## WSi₂N₄/Mo₀.₇₅W₀.₂₅Se₂ vdW heterojunction
HSE06 with r2SCAN's spin-orbit shift results
calculated lower sheet's gap: 1.78 eV
calculated upper sheet's gap: 2.73 eV

## PtSeTe/HfNCl vdW heterojunction
HSE06 with r2SCAN's spin-orbit shift results
calculated lower sheet's gap: 3.37 eV
calculated upper sheet's gap: 1.13 eV